Simulation summary

Lu substituting for Ba in monoclinic Ba2BiTaO6 (1 of 6 replaced) was studied in optB88-vdW (remark: doubtful: it includes the strain energy of another functional's geometry), where its substitution energy E_sub equals 1.0 eV. Within SOGGA, a neutral Ge interstitial in CoNiGe4 (space group #69) (24-atom simulation cell) is found to have a density of states within about 0.4 eV of the Fermi energy of 0.435 states/eV per atom. Within SevenNet-l3i5 (machine-learned potential), Cr5Ir (space group #123) is found to have an elastic stiffness c44 of 45.31 GPa, a Hill-averaged Poisson ratio of 0.393, a v_L (polycrystal) of 5.012 km s⁻¹, a transverse acoustic velocity v_T in polycrystalline form of 2.104 km s⁻¹ and a Θ_D (elastic) of 306.7 K. I substituting for S in Ag2ZnSnS4 (space group #121) (1 of 16 replaced) was studied in r2SCAN, where its substitution energy E_sub equals 1.0 eV. A neutral P-on-In antisite (4-fold site) in In2Al2N3P (space group P3m1) (32-atom cell) was studied in r2SCAN, where its density of states within about 0.4 eV of the Fermi energy equals 0.065 states/eV per atom. Within r2SCAN, TiIrO4 (space group I41md) is found to have a mean atomic volume of 11 Å3/atom. Li substituting for Mg in MgC2O4 (space group #14) (1 of 4 replaced) was studied in r2SCAN, where its total spin magnetic moment of the cell equals 1 μ_B and its maximum local spin moment equals 0.123 μ_B. In4Al2P3Sb2As (space group #146) was studied in PET-OMAD-S (machine-learned potential), where its elastic stiffness c44 equals 22.06 GPa, its largest normal-mode wavenumber at the simulation cell's Brillouin-zone center equals 355.0 cm-1, its In4Al2P3As3–In4Al2P3Sb3 mixing energy (R3 endmembers as reference) equals 6.213 meV per atom, its Hill-averaged Poisson ratio equals 0.304, its H_V (empirical estimate) equals 3.797 GPa and its v_L (polycrystal) equals 4.316 km s⁻¹. Within PBEsol, a (0 0 1) slab of Ag5In4 (space group #2) (8.8 Å thin film) is found to have an electron work function of 4.2 eV. Within PBEsol, N substituting for O (site 1 of 2) in NaBaBO3 (space group #12) (1 of 24 replaced) is found to have a total spin magnetic moment of the cell of 1 μ_B and a maximum local spin moment of 0.443 μ_B. A (1 1 0) slab of RuPdGa2 (space group #225) (6.4 Å thin film) was studied in BEEF-vdW, where its calculated electronic band gap equals 0.0 eV. A (11-20)-cut slab of ZnAlPS (ca. 13 Å thick, in the ordered crystal's own setting, outermost P sites occupied by N) was studied in r2SCAN, where its E_vac − E_CBM equals 3.3 eV. Within r2SCAN, Zn3PbSe4 (space group #221) is found to have an E_f of -0.4 eV/atom. A (1 1 0) slab of Ta4Nb2C5 (space group #12) (4.5 Å thin film) was studied in HSE06 (remark: doubtful: it includes the strain energy of another functional's geometry), where its surface energy equals 3.1 J m-2. Within PBEsol, ScZrSnC (space group P63mc) is found to have a density of states within about 0.2 eV of the Fermi energy of 0.265 states/eV per atom. Within GAM, a (1 1 0) slab of Mg3HfNi4 (space group #123) (6.5 Å thin film) is found to have a calculated electronic band gap of 0.0 eV. A (001)-cut slab of TaPt2 (~8 Å thick ({11-20} of the parent hexagonal lattice), outermost Ta replaced by V) was studied in PBEsol+D3(BJ)-ATM, where its electron work function equals 4.5 eV. Sc3Te4 (space group Cmmm) was studied in r2SCAN, where its density of states within about 0.4 eV of the Fermi energy equals 0.415 states/eV per atom. Within r2SCAN+SOC, a neutral Ta vacancy (site 1 of 5) in Ta5VC3 (space group #156) (36-atom simulation cell) is found to have a density of states within about 0.4 eV of the Fermi energy of 0.373 states/eV per atom. Ge substituting for Si (site 1 of 2) in CaLaAgSi3 (space group #69) (1 of 12 replaced) was studied in r2SCAN+SOC, where its density of states within about 0.4 eV of the Fermi energy equals 0.348 states/eV per atom. Within HSEsol, Ta2Ni3Zn (space group #194) is found to have a density of states within about 0.4 eV of the Fermi energy of 0.776 states/eV per atom. Within r2SCAN+SOC, a neutral Zr vacancy in ZrAgCu (space group #187) (36-site supercell, all Δμ = 0 relative to the elemental phases) (remark: doubtful: it includes the strain energy of another functional's geometry) is found to have an E_form of 2.3 eV. A two-dimensional crystal of Hf3Zr2S4Se6 (space group #8) (2 layers thick) was studied in HSE06+D3 (remark: doubtful), where its VBM depth below vacuum equals 6.3 eV. Within r2SCAN, a neutral Ga vacancy (site 2 of 3) in La2Cu3Ga4Al (space group #115) (30-site supercell, all Δμ = 0 relative to the elemental phases) is found to have an E_form of 2.0 eV. Ni5B3 (space group #69) was studied in PBEsol, where its density of states within about 0.4 eV of the Fermi energy equals 0.494 states/eV per atom. A neutral Te vacancy (site 2 of 2) in Ba4SeTe3 (space group #65) (32-site supercell, all Δμ = 0 relative to the elemental phases) was studied in LDA (remark: doubtful: it includes the strain energy of another functional's geometry), where its E_form equals 4.0 eV. Mg2Pd4In3 (space group P-3m1) was studied in SevenNet-0 (machine-learned potential), where its E_f equals -0.6 eV/atom. Within rMS-RPBEl, Ru substituting for Bi in SrBi2O6 (space group #162) (25% Ru doping) is found to have a total spin magnetic moment of the cell of 3 μ_B and a maximum local spin moment of 1.886 μ_B. Mg3Ir2Cu (space group #12) was studied in r2SCAN, where its unit-cell edge length a equals 4.291 angstrom, its b lattice parameter equals 12.95 angstrom and its c-axis lattice parameter equals 3.187 angstrom. Within vdW-DF2, a (11-20) slab of CoPt2Ni2Si4 (space group #156) (3.9 Å thin film) is found to have an electron work function of 4.8 eV. Te substituting for Cl (site 1 of 2) in FrAuCl3 (space group #139) (1 of 24 replaced) was studied in r2SCAN+D3(BJ)-ATM, where its total spin magnetic moment of the cell equals 1 μ_B and its maximum local spin moment equals 0.474 μ_B. A (0 0 1) slab of CaSnF6 (space group #225) (4.2 Å thin film) was studied in WC (remark: doubtful: it includes the strain energy of another functional's geometry), where its surface energy equals 0.4 J m-2.